DFT results

HfNbMn2 (110) surface (space group #225), d_slab = 4.3 Å by HSE (remark: doubtful) → WF 4.0 eV
Ir2InGa (space group #123) by HSE → density of states within about 0.4 eV of the Fermi energy 0.250 states/eV per atom
In4GaAl3Sb8 (space group #160), neutral gallium antisite on the indium site (Ga_In) (site 1 of 2), supercell size: 32 atoms, reference: pure elements by GGA-PBEsol → defect formation enthalpy ΔH_f -0.1 eV
Hg4SSeTe2 (space group #121), neutral mercury antisite on the sulfur site (Hg_S), periodic cell with 32 atoms by r²SCAN → calculated HOMO-LUMO gap 0.000 eV
Ti2PdN (11-20) surface (space group #166), d_slab = 8.8 Å by GGA-PBEsol → density of states within about 0.2 eV of the Fermi energy 0.619 states/eV per atom
PdAuIn2 (10-10) surface (space group #164), d_slab = 10.9 Å by GGA-PBEsol → γ_surf 0.8 J m-2
Rh3NiGa2 (110) surface (space group #123), d_slab = 4.2 Å by HSE (remark: doubtful) → density of states within about 0.2 eV of the Fermi energy 0.318 states/eV per atom
Ti2PtPdIn2 (space group #187), lead substitutional on indium (Pb_In) (next to 3 Pd, 2 Pt and 6 Ti), 1/12 substitution by r2SCAN+SOC (remark: doubtful: it includes the strain energy of another functional's geometry) → substitution energy E_sub 0.8 eV
half-Heusler LiZnAs (space group F-43m), (110) surface, 8.3 Å film by HSE → calculated minimum direct band gap 1.667 eV [lab value: bulk LiZnAs (F-43m): band gap 1.51 eV]
NaO3 (010) surface (space group #44), d_slab = 10.8 Å by r²SCAN → WF 5.5 eV
CuAuIn (space group #74) by GGA-PBEsol → volume 19 Å³ per atom
ZnVO3 (100) surface (space group #62), d_slab = 7.7 Å by r²SCAN → calculated energy band gap 0.0 eV
Mg3Pt3Al2 (space group #193), neutral magnesium antisite on the platinum site (Mg_Pt), periodic cell with 32 atoms by r²SCAN → average outward breathing displacement of the defect's nearest neighbours 0.086 Å, largest host-atom relaxation distance 0.219 Å
Ti2ZrMoC4 (space group R3m) by PET-OMAD-S (machine-learned potential) → Hill shear modulus 164.6 GPa, Hill-averaged Young's modulus 406.2 GPa, elastic stiffness constant C11 465.0 GPa, elastic stiffness constant C12 132.0 GPa, elastic stiffness constant C13 164.4 GPa, elastic stiffness constant C33 438.4 GPa
PdPt2Ni5 (space group Cmmm) by MACE-MPA-0 (machine-learned potential) → ΔH_f 0.0 eV per atom
La3FeAl3Si2 (10-10) surface (space group #189), d_slab = 6.1 Å by HSE → calculated energy band gap 0.0 eV
Zr2Sn3S7Se3 (space group #1) by PBE0 → calculated largest energy gap near the Fermi level 2.181 eV, calculated HOMO-LUMO gap 2.181 eV
Mg2TiIr5B2 (space group #127), platinum substitutional on iridium (Pt_Ir) (4-fold site), 1/20 substitution by r²SCAN → density of states within about 0.4 eV of the Fermi energy 0.197 states/eV per atom
In3Ga3Al2N8 (space group #6), neutral nitrogen vacancy (V_N) (site 2 of 8), supercell size: 32 atoms, reference: pure elements by HSE (remark: doubtful: it includes the strain energy of another functional's geometry) → defect formation enthalpy ΔH_f 3.4 eV
Zr4InN2 (space group Cmcm), neutral N vacancy, 28-atom cell, from the pure elements by r²SCAN → defect formation enthalpy ΔH_f 4.3 eV
Cs2HfCl4Br2 (space group C2/m) by PET-MAD-S 1.6 (machine-learned potential) (remark: without LO-TO splitting) → highest phonon wavenumber at q = 0 (without LO–TO splitting) 309 cm^-1
La3Cu (space group #123), strontium substitutional on lanthanum (Sr_La) (12-fold site), 1/24 substitution by GGA-PBEsol → density of states within about 0.4 eV of the Fermi energy 1.296 states/eV per atom
CaTi2N3 (space group Immm), (100) surface, 9.9 Å film by LDA → density of states within about 0.2 eV of the Fermi energy 0.426 states/eV per atom
Y2Pt6P (space group #12), neutral native platinum interstitial (Pt_i), supercell size: 36 atoms, reference: pure elements by r²SCAN → defect formation enthalpy ΔH_f 2.5 eV
Ti3W3Al2C4 (space group P3m1), Mo substituting for Ti (site 3 of 3), 16.7% Mo by LDA → density of states within about 0.4 eV of the Fermi energy 0.491 states/eV per atom
cubic perovskite SrFeO3, neutral native oxygen interstitial (O_i), periodic cell with 35 atoms by r²SCAN → largest host-atom relaxation distance 0.673 Å
In3Zn2Ga10P15 (space group #1), dopants close together by GFN1-xTB (tight binding) → pairwise interaction energy ΔE_int (positive = repulsive) 0.074 eV
Hf3Pd5 (110) surface (space group #123), d_slab = 7.2 Å by HSE (remark: doubtful: it includes the strain energy of another functional's geometry) → γ_surf 1.6 J m-2
Y3Co7Ni2 (space group C2/m) by EV93 → density of states within about 0.4 eV of the Fermi energy 1.118 states/eV per atom, near-E_F spin polarization -62.33 %, largest local spin magnetic moment μ_spin 1.454 μB
TiTa2W8 (space group #12) by MACE-MPA-0 (machine-learned potential) (remark: without LO-TO splitting) → highest phonon wavenumber at q = 0 (without LO–TO splitting) 277 cm^-1
NbW3S3Se5 (space group #156) by GFN1-xTB (tight binding) → density of states within about 0.4 eV of the Fermi energy 0.370 states/eV per atom
Ta5Ru (space group #65) by GGA-PBEsol → volume 17 Å³ per atom